First-principles data

With BEEF-vdW, we obtain for Ni5GeAs (P4/mmm) an electronic density of states near the Fermi level (within about 0.2 eV) of 0.637 states/eV per atom.
With DFT (LDA), we obtain for Zr4PdAu (P4/mmm) an electronic density of states near the Fermi level (within about 0.2 eV) of 0.566 states/eV per atom.